Computed values

first transition state in the aqueous cleavage of the Ge-Ge bond of Ge(OH)2F-GeH3 (a cluster model of germanium) by F⁻, 3 further explicit waters, etchant at 1 mol/L, associative path; at this point: Ge-O forms and H transfer / B3LYP-D4/C-PCM / Ge-Ge distance (bond to the leaving group) 2.433 Å / magnitude of the imaginary frequency 485 cm-1 / Ge-O distance (forming bond) 2.191 Å / angle between the forming bond and the bond to the leaving group 90 degrees